We ran HSE06 hybrid DFT on Sr3B2N4 (Immm) and found that its calculated E_gap is 2.5 eV.
We ran r2SCAN meta-GGA on AuSc4SiN (Cmcm, No. 63) and found that its calculated E_gap is 0.0 eV.
We ran r2SCAN+U+rVV10 on CrTlGe2Br8 (P-3, No. 147) and found that its calculated E_gap is 1.6 eV.
We ran r2SCAN meta-GGA on Be3Na4O5 (C2/c, No. 15) and found that its calculated E_gap is 4.0 eV.